Calculated properties

compound; symmetry; case; theory; remark; result
V2PdAu; P4/mmm; -; PET-OMat-S (machine-learned potential); -; minimum optical phonon frequency ω_min at the Γ point (imaginary modes negative) 65.46 1/cm
Mg4Hg4S7Se; P3m1; -; PET-OMat-S+D3(BJ) (machine-learned potential); -; "second-order elastic constant C44 13.62 GPa; Poisson's ratio (Hill) 0.372; polycrystalline longitudinal sound velocity 3.873 km/s; polycrystalline transverse sound velocity 1.749 km/s; θD from the mean sound velocity 202.2 K"
Fe14CoCd; Cmmm; -; PET-OMat-S (machine-learned potential); -; bulk modulus K 137 GPa
In2Se5; Cc; -; MACE-MPA-0+D3(BJ) (machine-learned potential); -; minimum optical phonon frequency ω_min at the Γ point (imaginary modes negative) 23.78 1/cm
GdC2; C2/c; -; r2SCAN; -; net magnetization 2.33 μ_B/atom
Tl2CoSnTe4; I-42m; -; r2SCAN; -; "ρ_calc 6.992 g/cm^3; mean nearest-neighbor separation 2.878 angstrom; cell parameter a 8.614 angstrom; c 7.022 angstrom; ⟨d⟩ from the Co site to its 4 NNs 2.645 angstrom"
CaSbO3; C2/m; -; SevenNet-l3i5 (machine-learned potential); without LO-TO splitting; highest Γ-point phonon frequency 610 1/cm
RbMnS2; I-4m2; -; LDA; not the ground state; net magnetization 0.00 μ_B/atom
LaCoPb; P4/nmm; -; LDA; -; "density of states N(E) averaged over approximately EF ± 0.2 eV 0.964 states/eV per atom; spin polarisation near the Fermi level -4.52 %; second-order elastic constant C11 112.1 GPa; second-order elastic constant C12 61.82 GPa; second-order elastic constant C13 42.67 GPa; second-order elastic constant C33 114.0 GPa"
Sc2IrNi2Pt; C2/c; applied [001]–[010] shear of +2.25%; HISS; -; "density of states N(E) averaged over approximately EF ± 0.4 eV 0.547 states/eV per atom; elastic strain energy 1.813 meV/atom; shearing stress 1.703 GPa"
Sc5Sb4Se; I4/m; lattice fixed to that of Sc5As4Se; SOGGA; -; calculated energy gap 0.00 eV
Co5Ga4Al; P4/mmm; ε_[110] = -1.5%, uniaxial; MS-B86bl; -; calculated energy gap 0.00 eV
InSb3S2Te4; Pm; (001) plane strained biaxially by +1%; evGW@r2SCAN; -; calculated energy gap 0.55 eV
Au3Cd; I4/mmm; +1% uniaxial strain along [110]; PBEsol; -; "density of states N(E) averaged over approximately EF ± 0.2 eV 0.289 states/eV per atom; mean magnitude of the group velocity on the Fermi surface 12.99 10⁵ m/s; elastic strain energy 0.515 meV/atom; uniaxial stress σ (positive in tension) 0.801 GPa"
Y4H11F; Cm; -; r2SCAN-L; -; me* 0.64 mₑ
Fe13Ge3; Pm-3m; ε_[111] = +1.5%, uniaxial; HSE12s; -; net magnetization 2.35 μ_B/atom